Simulation summary

Formula; Symmetry; System; measured; Theory; Remark; Result
SnO2; P-3m1; sheet, 3 layers; SnO2 (P42/mnm): ionisation energy = 8.6 eV; optB88-vdW; -; ionisation energy 8.29 eV
orthorhombic ordered ZnSi0.5Ge0.5As2; Ama2, No. 40; -; -; BLYP; doubtful: it includes the strain energy of another functional's geometry; formation energy referenced to the Ama2 phases of ZnGeAs2 and ZnSiAs2 -7.617 meV per atom
orthorhombic LaCoIr; Imma, No. 74; -; -; PBEsol+SOC; -; DOS within ~0.4 eV of EF 1.220 states/eV per atom
BaTiO3; Amm2; Na substituting for Ti, 1 in 8; -; r2SCAN meta-GGA; -; substitution energy 10.87 eV
InGa3Te2S2; Pm; -; -; r2SCAN+D3(BJ); -; enthalpy of formation -0.50 eV per atom
SrHI; -; S substituting for I in a sheet, 1 in 8; -; DFT (PBEsol); -; electron affinity 5.84 eV
Ni2AgSi; -; thin (110)-oriented layer, slab thickness of about 8 Å, indexed in the ordered cell, Ag atoms nearest the surface replaced with Cu; -; DFT (PBEsol); -; work function 4.67 eV
TiMnTe8; P422; -; -; HSE06 hybrid DFT; doubtful: it relaxed to a cell whose proportions differ from the given one's by over 8%; volume 30.6 Å³/atom